When As1 Ba4 I5 (space group C2/m) is calculated with DFT-r2SCAN, the lowest zone-center optical phonon frequency (negative if imaginary) is 18.49 cm^-1.

We ran DFT-HSE06 on LiInTe₂ (lithium indium telluride) (space group P3̄m1) (under uniaxial strain of +0.75% in the [112̄0] direction) and found that its lowest zone-center optical phonon frequency (negative if imaginary) is 82.65 cm^-1.

When Al1 Cu1 Ru1 (space group I4mm) is calculated with PET-OMat-S (machine-learned potential), the lowest zone-center optical phonon frequency (negative if imaginary) is 180.3 cm^-1.

We ran DFT-HSE06 on Cd1 Sb2 Sr2 (space group Cmc2₁) (under uniaxial strain of +0.5% in the [001] direction) and found that its lowest zone-center optical phonon frequency (negative if imaginary) is 52.13 cm^-1.

We ran DFT-PBEsol on zincblende cadmium selenide (space group F4̄3m) ((110)-plane biaxial strain: -2%) and found that its lowest zone-center optical phonon frequency (negative if imaginary) is 170.6 cm^-1.

We ran DFT-PBEsol on As1 In4 P1 Sb2 (space group R3m) (P = 0.5 GPa) and found that its lowest zone-center optical phonon frequency (negative if imaginary) is 27.20 cm^-1.

We ran DFT-HSE06 on Al1 In1 La2 O6 (space group R3̄) and found that its lowest zone-center optical phonon frequency (negative if imaginary) is 46.07 cm^-1.

We ran PET-MAD-S 1.6 (machine-learned potential) on TaB (tantalum monoboride) (space group Cmcm) and found that its lowest zone-center optical phonon frequency (negative if imaginary) is 165.5 cm^-1.

When YZrF6 (space group Fm-3m) (on the lattice of ScZrF6) is calculated with DFT-PBEsol, the lowest zone-center optical phonon frequency (negative if imaginary) is -110.9 cm^-1.

We ran PET-MAD-S 1.6 (machine-learned potential) on Ru2 Ta2 W3 (space group R3̄m) and found that its lowest zone-center optical phonon frequency (negative if imaginary) is 112.5 cm^-1.

When CaSc2Pt3 (space group P4/mmm) is calculated with HSE12s, the lowest zone-center optical phonon frequency (negative if imaginary) is 54.27 cm^-1.

When Cu1 In1 S4 Si1 (space group I4̄) (+1% biaxial strain in (001), no Poisson relaxation) is calculated with r2SCAN+D4, the lowest zone-center optical phonon frequency (negative if imaginary) is 84.47 cm^-1, the mean high-frequency relative permittivity is 6.220 and the n_∞ (orientational average) is 2.494.

When Ga3AlN3As (space group P3m1) is calculated with DFT-PBEsol, the lowest zone-center optical phonon frequency (negative if imaginary) is 59.70 cm^-1.

When Ba2SrSb2 (space group P-3m1) is calculated with PET-MAD-S 1.6 (machine-learned potential), the lowest zone-center optical phonon frequency (negative if imaginary) is 61.75 cm^-1.

We ran r2SCAN+rVV10 on Nb1 Se4 W1 (space group P2/m) and found that its lowest zone-center optical phonon frequency (negative if imaginary) is 22.12 cm^-1.

We ran DFT-r2SCAN on F3 La3 S1 Se2 (space group R32) and found that its lowest zone-center optical phonon frequency (negative if imaginary) is 94.70 cm^-1, its mean high-frequency relative permittivity is 5.609 and its n_∞ (orientational average) is 2.368.

We ran PET-OMat-S (machine-learned potential) on Heusler MnCo2Si (space group Fm-3m) (+1% biaxial strain in the (001) plane, other dimensions held) and found that its lowest zone-center optical phonon frequency (negative if imaginary) is 232.0 cm^-1.

When Nb6 Pd1 W1 (space group I4/mmm) is calculated with DFT-PBEsol, the lowest zone-center optical phonon frequency (negative if imaginary) is 116.8 cm^-1, the basal-plane resistivity due to electron-phonon scattering at 300 K is 18.28 μΩ-cm, the ρ_c (phonon-limited, 300 K) is 29.06 μΩ-cm, the λ_e-ph is 0.438 and the electron mean free path at 300 K is 5.842 nm.

We ran N12 on Al1 Au1 I4 (space group I4̄) and found that its lowest zone-center optical phonon frequency (negative if imaginary) is 14.73 cm^-1, its mean high-frequency relative permittivity is 4.069, its n_∞ (orientational average) is 2.017 and its optical birefringence (extraordinary minus ordinary) is 0.075.

When Al2 S2 Se3 Zn2 (space group P3̄m1) is calculated with r2SCAN+D3(BJ), the lowest zone-center optical phonon frequency (negative if imaginary) is -38.55 cm^-1.

When Cu1 Ta1 (space group Cmcm) is calculated with MACE-MPA-0 (machine-learned potential), the lowest zone-center optical phonon frequency (negative if imaginary) is 65.28 cm^-1.

When Sn2Si7C (space group R3m) (-1.5% biaxial strain in the (0001) plane) is calculated with DFT-PBEsol, the lowest zone-center optical phonon frequency (negative if imaginary) is 44.55 cm^-1.

We ran DFT (LDA) on Pb6S5Se (space group P-3m1) and found that its lowest zone-center optical phonon frequency (negative if imaginary) is 30.26 cm^-1.

We ran DFT-r2SCAN on chalcopyrite silver gallium telluride (under +1.2% shear between [100] and [001]) and found that its lowest zone-center optical phonon frequency (negative if imaginary) is 30.31 cm^-1.